When ZrCo2Sb (P63/mmc) is calculated with GGA-PBEsol, the bulk modulus is 180 GPa.

We ran GGA-PBEsol on lead magnesium zinc telluride (PbMg2ZnTe4) (Pmm2) and found that its mean electron effective mass is 0.49 m_e.